Computed values

SrSn3Ti4O12 [Amm2] by HSE06 hybrid DFT → theoretical lowest direct bandgap 2.379 eV
La3Cu3Sb4 [I-43d], biaxially strained by -1.5% in the (110) plane by TASK → theoretical lowest direct bandgap 0.573 eV
Pt2Ge2TeSe [P21] by HSE06 hybrid DFT → theoretical lowest direct bandgap 1.048 eV
Al6GaP4As3 [R3m], biaxially strained by +0.8% in the (0001) plane by HSE06 hybrid DFT → theoretical lowest direct bandgap 2.578 eV, energy difference ΔE with respect to the unstrained lattice 1.543 meV/atom, avg. in-plane stress (+ = tension) 1.490 GPa
Cd6TiO8 [Fm-3m] by HSE06 hybrid DFT → theoretical lowest direct bandgap 1.631 eV, hole conductivity effective mass (directional harmonic mean) 0.852 m_e
InGa2Al3As6 [P3m1] by SOGGA11-X → theoretical lowest direct bandgap 3.120 eV
Li2RaGeSe4 [I-42m], -2.4% strain applied along the [100] axis by HSE06 hybrid DFT → theoretical lowest direct bandgap 2.461 eV, hole conductivity effective mass (directional harmonic mean) 0.841 m_e, energy difference ΔE with respect to the unstrained lattice 2.019 meV/atom, longitudinal stress in uniaxial tension (+) or compression (−) -1.006 GPa
C8H6I4 [P-1] by HSE06+D3(BJ) → theoretical lowest direct bandgap 3.477 eV, hole conductivity effective mass (directional harmonic mean) 1.165 m_e